Simulation summary

Task: estimate the rev-vdW-DF2 result for OH adsorbed on the Ir(111) surface precovered with 7.8 × 10^14 O atoms/cm² (cell cross-section 1.03 nm^2).
Answer: shortest bond from adsorbate O to surface Ir 1.97 Å and O-H bond length within the adsorbate 0.98 Å